compound & system & theory & remark & leading-edge position of the O K-edge XAS at σ$_{abs}$ = 0.25 Mb [eV] & intensity-weighted mean energy of the O K-edge absorption (528–548 eV) [eV] & position of the 1st of 4 absorption peaks at the O K edge [eV] & energy of the 2nd of 4 maxima in the oxygen K-edge X-ray absorption spectrum [eV] & hν at O K-edge XAS peak 3 of 4 [eV] & energy position of peak 4 of 4 in the O K-edge X-ray absorption near-edge structure [eV] \\
\hline
amorphous InGaZnO4 of low density (5.24 g/cm³) & O atom (of a hydroxyl; neighbours Ga at 1.88 Å (which has 4 O), In at 2.15 Å (5 O); H at 0.966 Å; 0.97 Å from the defect) at interstitial H (charge +1; as a hydroxyl; nearest metals Ga at 2.4 Å, In at 2.6 Å, Zn at 3.2 Å, Zn at 3.4 Å and Ga at 3.8 Å), 1 eV broadening, energy scale calibrated to ZnO's measured peak & LAK with a full core hole on r2SCAN geometries & such values missed their lab check; a learned potential made the glass; the structure isn't a minimum in HSE06 & 533.57 & 539.64 & 535.5 & 537.9 & 541.2 & 546.9 \\
amorphous In-Ga-Zn-O (In:Ga:Zn = 5:1:6) & O atom (neighbours Zn at 1.96 Å (which has 4 O), Zn at 1.99 Å (5 O), Zn at 2.07 Å (4 O), In at 2.18 Å (5 O)), melt-quench model no. 4, without defects, 1 eV smearing, energy calibration from the experimental ZnO peak position & r2SCAN with a full core hole & such values missed their lab check; a learned potential made the glass & 531.79 & 538.73 & 533.2 & 534.8 & 541.3 & 546.2 \\